Computed values

formula	symmetry	method	N(E) within ~0.4 eV of EF [states/eV per atom]
NbMoSe2Te2	P-6m2	r²SCAN+rVV10	0.600